Computed values

[r2SCAN] RhCu5Zn2 (Pbam): average partial charge on rhodium by Bader partitioning = -0.55 e, average partial charge on copper by Bader partitioning = -0.02 e, average partial charge on zinc by Bader partitioning = 0.31 e